Q: What does r2SCAN meta-GGA give for substitutional Ga on the Nb site in rhombohedral KNbO3 (space group R3m, No. 160) (1/9 substitution)?
A: The substitution energy E_sub is 7.83 eV.